Simulation summary

AuCuIn4 in P4/mmm, neutral Au vacancy, 24-atom cell by r2SCAN+SOC -> average DOS within approximately ±0.4 eV of the Fermi level 0.341 states/eV per atom
TiVMoCo in F-43m by HISS -> average DOS within approximately ±0.2 eV of the Fermi level 0.222 states/eV per atom
Hf2As in P4/nmm by DFT (PBEsol) (remark: doubtful) -> average DOS within approximately ±0.4 eV of the Fermi level 0.534 states/eV per atom
RuFeIrSi in F-43m by r2SCAN+rVV10 (remark: doubtful: it includes the strain energy of another functional's geometry) -> formation energy -0.44 eV atom⁻¹